Calculated properties

ωB97M-V//ωB97X-D3(BJ) predicts that the gas-phase dissociation TiCpF3 → TiF3 + Cp (remark: not checked against measurements) has a BDE at 0 K of 2.99 eV.
HSE06 on r2SCAN geometries predicts that an O atom (neighbours Zn at 1.89 Å (which has 4 O), Zn at 2.03 Å (4 O), Zn at 2.10 Å (5 O), Zn at 2.10 Å (4 O); 2.77 Å from the defect) at interstitial H (charge 0; as H on metal; nearest metals Zn at 1.7 Å, Zn at 1.7 Å, Zn at 2.5 Å, Zn at 2.9 Å and Zn at 3.0 Å) in amorphous oxide of In and Zn in the atomic ratio 1:5 (remark: a learned potential made the glass; the structure isn't a minimum in HSE06; this form is never the stable one in HSE06) has an integrated s spin density within the atom's PAW sphere of 0.004 electrons and a spin-up minus spin-down p occupancy of the atom's PAW sphere of 0.152 electrons.
ωB97M-V/SMD//B3LYP-D4 with 12 explicit outer waters and a learned potential's vibrations predicts that the aqueous conversion of [HfCl4(H2O)2] (octahedral, singlet) to [HfCl4(H2O)4] (dodecahedral, singlet) (H₂O(l) used to balance the equation) (remark: not checked against measurements; unsure by about 10 kJ/mol) has a ΔG⦵ at 25 °C of 36.0 kJ/mol.
HSE06 on r2SCAN+rVV10 geometries gives Si-doped non-polar orthorhombic HfO2 (Pbcn), Si on 3.12% of cation sites, 3.12% of O sites vacant and uncompensated (fully relaxed, single Hf31SiO62 SQS) (remark: not checked against measurements) a ΔE vs. Pca2_1 of 10.7 meV per formula unit.
HSE06 on r2SCAN geometries gives an O atom (bonded to 1 In and 3 Zn; to 1 In and 4 Zn without the defect; 2.86 Å from the defect) at an O vacancy (charge 0; the missing O was bonded to 2 In, 1 Ga and 1 Zn; nearest metals In at 1.5 Å, In at 1.7 Å, Ga at 2.3 Å, Zn at 2.9 Å and Ga at 3.4 Å) in amorphous In-Ga-Zn-O (In:Ga:Zn = 3:1:2) (remark: such values missed their lab check; a learned potential made the glass; includes a lasting rearrangement of the glass) a ¹⁷O NMR quadrupolar coupling parameter C_Q of -1.42 MHz.
HSE06 on r2SCAN geometries gives a recoiling Si atom in SiC in P63mc (4H polytype, on one of the polytype's inequivalent sites, bonded to 4 C, 192-atom cell at 0 K, kicked along [0.71 0.07 -0.78 1], 22° from pointing at a bonded neighbour, on a line that passes 0.7 Å from the C atom 1.8 Å ahead, one trajectory after a recoil of 67.5 eV) (remark: not checked against measurements) a max. PE over trajectory frames (perfect lattice taken as zero) of 51.90 eV.
harmonic transition-state theory on r2SCAN+rVV10//rev-vdW-DF2 predicts that surface decomposition of AlBrI3* to AlBrI2* + I* on the Al termination of Al3Ta(110) (remark: the same calculation in rev-vdW-DF2 missed its lab check on barriers; a bond is so stretched that an adsorbate may be little more than its pieces; an earlier saddle may be higher) has a log10 kf(200 °C) in s⁻¹ of 11.4, a log10 kf(300 °C) in s⁻¹ of 11.5 and a log10 kf(400 °C) in s⁻¹ of 11.6.
DD-RSH-CAM predicts that magnesium in an interstitial position in ZrO2 (zirconium dioxide) in Pca2_1 (remark: this charge state isn't settled) has a closest magnesium–oxygen distance, charge state -2 of 1.92 Å.